- Ti4Cr (space group #87), +3% biaxial (001) strain at constant perpendicular cell length: DFT (PBEsol) density of states within about 0.2 eV of the Fermi level 1.455 states/eV per atom, energy relative to the unstrained cell 22.21 meV/atom, mean in-plane stress, positive in tension 7.148 GPa
- La2AgCu (space group #225): DFT-LDA density of states within about 0.2 eV of the Fermi level 1.066 states/eV per atom, mean Fermi velocity 3.335 10⁵ m/s
- WPt3 (space group #194): r²SCAN+rVV10 density of states within about 0.2 eV of the Fermi level 0.556 states/eV per atom
- TiMo2Ir (space group #216): TPSS density of states within about 0.2 eV of the Fermi level 0.804 states/eV per atom, mean Fermi velocity 3.342 10⁵ m/s
- TiNbVBi (space group #139), +1% biaxial (100) strain at constant perpendicular cell length: r²SCAN+SOC density of states within about 0.2 eV of the Fermi level 0.722 states/eV per atom
- Ba2MgCu (space group R3m): DFT (PBEsol) density of states within about 0.2 eV of the Fermi level 0.871 states/eV per atom, mean Fermi velocity 3.697 10⁵ m/s, shear modulus (Hill average) 3.96 GPa, Young's modulus (Hill average) 10.82 GPa, elastic constant C11 23.10 GPa, elastic constant C12 17.80 GPa
- Ti2Te (space group #194): BEEF-vdW density of states within about 0.2 eV of the Fermi level 0.734 states/eV per atom
- PtNiCoAl3 (space group P4mm): SCAN density of states within about 0.2 eV of the Fermi level 0.443 states/eV per atom
- PbHg4Te3Se2 (space group C2/m): HSE06 hybrid DFT density of states within about 0.2 eV of the Fermi level 0.214 states/eV per atom
- SrCuZn2Sn (space group #44): N12 density of states within about 0.2 eV of the Fermi level 0.455 states/eV per atom
- Mg2Ni4AsP3 (space group Amm2), +5.4% shear strain between [100] and [001]: rev-vdW-DF2 density of states within about 0.2 eV of the Fermi level 0.436 states/eV per atom
- MoIr2Cu (space group #139): DFT (PBEsol) density of states within about 0.2 eV of the Fermi level 0.544 states/eV per atom, mean Fermi velocity 5.186 10⁵ m/s, shear modulus (Hill average) 129.2 GPa, Young's modulus (Hill average) 340.5 GPa, elastic constant C11 413.1 GPa, elastic constant C12 254.6 GPa